Calculated properties

Crystal, Space group, Case, Functional, Remark, Result
"TiN(111) covered by 2/3 ML O + 1/3 ML OH, both on the N sites that continue the bulk lattice", -, "C atom (in a molecule with no bond to the surface; bonded to 3 H and N; one of 3 alike) of intact adsorbed NMe3, adsorbate coverage of 1.08 per nm²", PBEsol ΔSCF on r²SCAN+rVV10 geometries, "its lab check passed, but had no case like this; an idealized termination; the hole is probably overscreened in this small cell; a charge-transfer final state, so the main line may lie higher", binding energy E_b of the carbon 1s level with respect to the Fermi energy after calibration to one experimental line 287.49 eV
the reaction Ru(CH2CHCHCH2)(PhEt)* → Ru(CH2CHCHCH2)* + PhEt* on Ru(0001) precovered with 3.8 NH per nm², -, "1.59 nm² cell, PhEt: ethylbenzene", harmonic transition-state theory on RPBE//rev-vdW-DF2, "may be too fast, as any rise to the separated fragments isn't counted", "log10 of the probability of reaction per impinging gas molecule at 300 °C, provided the layer does not block it -14.4"
a-InGaZnO4 obtained at a quenching rate of 270 K ps⁻¹, -, O atom (of those within 4 Å) whose 1s level changes most at an O vacancy holding one H (charge -1; with two electrons trapped on metals), r2SCAN, such values missed their lab check; a learned potential made the glass; most sites may ionize in a larger cell; some sites aren't minima in HSE06; most sites include a lasting rearrangement of the glass; most sites are probably less stable than at charge +1, "mean absolute ¹⁷O NQCC (C_Q) of 22 oxygen sites 4.04 MHz; lowest absolute value of C_Q(¹⁷O) across 22 sites 2.15 MHz; greatest magnitude of C_Q = e²qQ/h for ¹⁷O among 22 sites 5.94 MHz; spread (1 s.d.) in the absolute value of the nuclear quadrupole coupling constant C_Q of ¹⁷O among 22 sites 1.13 MHz; average magnitude of C_Q = e²qQ/h for ¹⁷O over the 3 sites with a bonding environment of 1 In and 2 Ga 4.25 MHz; size of the quadrupole coupling C_Q of ¹⁷O (mean over the 3 sites where it's bonded to 1 In, 1 Ga and 1 Zn) 4.33 MHz"
gaseous InMe3(OMe2)⁺, -, "doublet, cation of: (dimethyl ether)trimethylindium", ωB97X-D3(BJ), -, highest spin population of a single coordinated methyl group from Hirshfeld analysis 0.80; Hirshfeld spin population on the dimethyl ether ligand 0.01
Ta, Im-3m, Fe_Ta defect, r²SCAN + defect scattering theory, it's magnetic in only some functionals, Δρ_0/c in the dilute limit 2.78 μΩ cm per at.%
a shorted capacitor of polar (Pca21) Hf0.5Zr0.5O2 (001) between Mo(110) electrodes, -, "8 cation planes thick, ordered alloy, bcc Mo strained to fit the film, abrupt single-domain model, polarization counted from cubic fluorite", r²SCAN+rVV10, not checked against measurements, E_z in the film (+z along the out-of-plane polarization) -1.2 MV/cm
SiH4 on hydroxylated β-Ga2O3(010) carrying 5.8 on-top and 5.8 bridging OH groups per square nanometre, -, "adsorbed as the whole molecule, 0.73 per square nanometre", HSE06-D3//r²SCAN+rVV10, not checked against measurements, "energy of adsorption, negative when adsorption is favorable -0.37 eV"
"AlN(10-10), with one OH on each top Al and one H on each top N, after adsorbing 4.3 HCl per nm²", -, "reaction HCl(g) → HCl(surface, split or whole), 0.93 nm^2 surface supercell", RPBE//r²SCAN+rVV10, "not checked against measurements; a rebuilt layer, which a real surface needn't reach; the starting surface has a lower form", average reaction energy from zero to this coverage -0.67 eV; average ΔE of reaction over the coverage range from 2.2 per nm² to the present coverage -0.66 eV
surface reaction Al(CH3CH(CH2)CH3)2(ads) + ScI3(ads) → Al(CH3CH(CH2)CH3)2I(ads) + ScI2(ads) on Al/Sc-terminated Al3Sc(111), -, -, rev-vdW-DF2, "close to its periodic image, so may depend on the cell's size", "Sc–I distance in the transition state, breaking bond 6.18 Å; Al···I distance in the TS geometry (bond making) 3.05 Å; rigid-slab imaginary frequency at the first-order saddle point, given as a positive number 85 cm^-1; zero-point energy correction to the forward activation energy -0.01 eV"
polar orthorhombic (Pca21) ZrO2 with Lu on 6.25% of the cation sites and compensating vacancies on 1.56% of the O sites, -, "stress-free, single Zr30Lu2O63 special quasirandom structure, collective polarization reversal through the Pbcm intermediate with oxygen crossing the cation planes", r²SCAN+rVV10, this method missed its lab check; real films switch at far lower fields, "intrinsic coercive field for forward switching, from the steepest slope of the energy path 15.5 MV/cm; ideal coercive field from the steepest point of the switching energy profile, backward 14.3 MV/cm"
NiSi2, Fm-3m, "free-standing 1.05 nm diameter [100] nanowire, 36 atoms per repeat, as Ni12Si24, 300 K, current along the wire", RPBE on rescaled r²SCAN geometries, not checked against measurements, ballistic conductance for a Fermi level shift of -0.2 eV 8.27 G₀; ballistic conductance for a Fermi level shift of -0.1 eV 5.42 G₀; ballistic conductance for a Fermi level shift of +0.1 eV 6.94 G₀; ballistic conductance for a Fermi level shift of +0.2 eV 7.51 G₀
polar orthorhombic (Pca21) ZrO2 with Gd on 6.25% of the cation sites and compensating vacancies on 1.56% of the O sites, -, "epitaxially strained to the (001) plane of the polar phase at -1% biaxial strain, in its own lowest-energy orientation, single Zr30Gd2O63 SQS", PBEsol, not checked against measurements, relative energy with respect to the ferroelectric Pca2_1 film 0.0 meV per formula unit
"Si(100)-(2×1), with one H on each dimer atom", -, "etch step (*Ge)2(*GeH)SiF + HF(g) → (*Ge)2SiF2 + *GeH2 (HF breaking the Si-Ge dimer bond; Ge in place of three of the site's Si neighbours), 1.18 nm² cell", r²SCAN+rVV10, -, "zero-point energy correction to the activation barrier, relative to the adsorbed state -0.09 eV; ZPE correction to E_TS (referenced to separated reactants) -0.02 eV; zero-point correction to the adsorption energy before reaction 0.07 eV; zero-point energy correction to the reaction energy, from separated reactants to product 0.03 eV"
beta-Si3N4, -, "Fe_i defect, charge +2, spin 2, about Ci symmetry, nucleus: Si with 4 N at 1.70 to 1.77 Å, 2.84 Å from the atom with the most spin, mean of 2 alike", HSE06, the isotropic part lacks core polarization, A_iso(²⁹Si) -0.14 MHz; b(²⁹Si) (A∥ = a + 2b) -0.64 MHz
C, Fd-3m, Al_i defect, r²SCAN with HSE06 band edges, a lower state may be missing; an unsure finite-size correction; the host's gap may be too narrow, ε(3+/2+) − E_v 0.67 eV; E_c − ε(3+/2+) 4.63 eV; ε(2+/+) − E_v 1.62 eV; E_c − ε(2+/+) 3.67 eV
an adlayer of atomic F on Al-terminated Al3Ta(110), -, 1.4 nm² cell, rev-vdW-DF2, "the surface itself rearranges; may be far too high, as forms that rebuild the surface were set aside", work function at a coverage of 15.1 per nm² 5.54 eV; average QTAIM (Bader) charge per adsorbate at 15.1 nm⁻² -0.91 e; work function at a coverage of 18.6 per nm² 5.12 eV; average QTAIM (Bader) charge per adsorbate at 18.6 nm⁻² -0.91 e; work function at a coverage of 20.1 per nm² 4.86 eV
monoclinic HfO2, -, "Ru_Hf defect, charge -3, spin 1/2, about C1 symmetry, nucleus: O with 3 Hf at 2.05 to 2.15 Å, 3.11 Å from the atom with the most spin", HSE06, this charge is never the stable one, ¹⁷O principal hyperfine coupling constant (smallest in magnitude) -7.01 MHz; ¹⁷O principal hyperfine coupling constant (middle by magnitude) -7.07 MHz; largest-magnitude principal value of the ¹⁷O hyperfine tensor -15.2 MHz; core contribution to the ¹⁷O Fermi contact term 1.91 MHz
GaSb, F-43m, "antiphase boundary on (110), under 3% tensile strain along the plane's normal, counting the work against that constant stress, repeated every 32 Å", r2SCAN, not checked against measurements, "calculated reference band gap, defect-free bulk 0.146 eV"
solid Sb2Cl10 (SMILES [Cl][Sb-]1([Cl])([Cl])([Cl])[Cl+][Sb-]([Cl])([Cl])([Cl])([Cl])[Cl+]1), -, "molecular solid crystallizing in P21/c, primitive cell containing 4 formula units", PBE0-D4//rev-vdW-DF2, the same calculation in rev-vdW-DF2 missed its lab check on differences between like compounds; melting and decomposition are ignored, decadic logarithm of the saturation pressure p_sat in Pa at -25 °C 0.7; decadic logarithm of the saturation pressure p_sat in Pa at 25 °C 3.0; decadic logarithm of the saturation pressure p_sat in Pa at 75 °C 4.7; equilibrium sublimation temperature at p = 1 Torr 276 K
CHCHCHC adsorbed on the Si-terminated (10-11) surface of hexagonal MoSi2, -, -, rev-vdW-DF2, this method missed its lab check, formation energy ΔE_f with respect to gaseous CH4 and H2 4.30 eV
"O vacancy with two H inside, in amorphous InGaZnO (cation ratio In:Ga:Zn = 1:2:1)", -, -, DD-PBE0, a learned potential made the glass; not checked against measurements; a larger cell would probably lower r2SCAN's barrier at some sites, "site-to-site SD of min. single-hop barrier (2 metal-bound H → H2, charge 0) 0.25 eV"
amorphous SiO2 surface bearing 4.1 OH groups per nm², -, "reaction O-H* + CoCp2 → O-Co(C5H5)* + CpH (CoCp2 = bis(cyclopentadienyl)cobalt) at a full inhibitor layer of acetic acid (bound by AcOH + OH* → C2H3O2* + H2O; 3.4 per nm²), less one molecule per cell,, 10 Pa gas pressure, 1.45 nm² cell", transition-state theory on HSE06-D3(BJ)//r²SCAN+rVV10, not checked against measurements; one patch of a glass that a learned potential made; the slab has a lower form; with estimated vibrations, Arrhenius parameter E_a for the rate constant from the adsorbed state at 250 °C 1.51 eV; log10(k/s⁻¹) from the adsorbed state at 250 °C -3.3; log10 of the reverse rate constant in s⁻¹ at 250 °C 5.9; decadic logarithm of the reaction probability per incident molecule at 250 °C -14.1
Sn on Ga's site with added H near the interface of amorphous HfO2 on amorphous InGaZnO4, -, 6.2 Å into the amorphous InGaZnO4 from interface 1, HSE06, one site in one model; not checked against measurements, "ΔE_pass relative to H2 molecules, E_F at mid-gap of a-InGaZnO4 (negative = exothermic) -1.61 eV"
hfac ligand loss on Cu(111) (Zn(C2H5)(hfac)* → Zn(C2H5)* + hfac*), -, hfac: hexafluoroacetylacetonate, optB88-vdW//rev-vdW-DF2, this method puts whole depositions too far uphill, ΔE_rxn (species adsorbed separately) 0.35 eV
amorphous 2:2:1 indium-gallium-zinc oxide, -, "O atom (bonded to 2 In and 1 Ga at 1.84 to 2.09 Å), quenched structure 8, no defects", LAK on r²SCAN geometries, such values missed their lab check; a learned potential made the glass, C_Q(¹⁷O) 4.42 MHz
SrLiGe2, Pnma, r2SCAN-optimized geometry with lattice parameters b < a < c, PBEsol, -, average Fermi velocity 5.94 ×10⁵ m/s
amorphous In-Ga-Zn oxide (In:Ga:Zn = 4:1:1), -, "O vacancy holding one H (charge 0; as H on metal; the missing O was bonded to 3 In and 1 Ga; nearest metals In at 2.1 Å, In at 2.4 Å, Ga at 2.6 Å, In at 3.0 Å and In at 3.0 Å)", HSE06, not checked against measurements; a learned potential made the glass, excess energy over the mean of the next higher and next lower charge states (positive means never the ground state) 1.40 eV
ZrBr, R-3m, r2SCAN-relaxed structure, r2SCAN, "without dispersion, so weakly bound layers or chains may lie too far apart; its Fermi surface is small, so slight doping could change this greatly; it has a gap, or nearly one, in some functional, so may be no metal", "a-axis ρ₀λ figure of merit in the constant-mean-free-path approximation 247 ×10⁻¹⁶ Ω m²; (ρ₀λ)_c, constant mean free path 9070 ×10⁻¹⁶ Ω m²; ρ×λ figure of merit (constant mean free path, from the isotropic average of the conductivity tensor) 366 ×10⁻¹⁶ Ω m²"
one Ni atom on free-standing monolayer 1H-TaS2 with one Ta vacancy, -, where it lands, rev-vdW-DF2, -, Bader partial charge of nickel 0.40 e; Hirshfeld moment on Ni 0.00 μB; total magnetisation 0 μB; nearest-neighbour Ni–S distance 2.25 Å; nearest-neighbour Ni–Ta distance 2.79 Å
amorphous In-Ga-Zn oxide (In:Ga:Zn = 1:1:2), -, "O atom (bonded to 1 In and 2 Zn at 1.91 to 2.02 Å), defect-free, quenched sample 5", r²SCAN with semicore states, such values missed their lab check; a learned potential made the glass, C_Q(¹⁷O) 5.02 MHz
CH3C(CH)CH2 adsorbed on Mo(110), -, -, optB88-vdW//rev-vdW-DF2, the same calculation in rev-vdW-DF2 missed its lab check, formation energy ΔE_f with respect to gaseous CH4 and H2 1.93 eV
bare noncrystalline Al2O3, -, "tetrakis(ethylmethylamido)hafnium adsorbed, simulation cell cross-section 1.11 nm²", r²SCAN+rVV10, crowded by its periodic images; includes a rearrangement of the surface; one patch of a glass that a learned potential made, d_min(N_molecule–Al_surface) 1.91 Å; d_min(Hf_molecule–O_surface) 2.17 Å; relative lengthening of the molecule's most elongated Hf-N bond upon adsorption 16 %; net Bader charge on the adsorbed molecule -0.15 e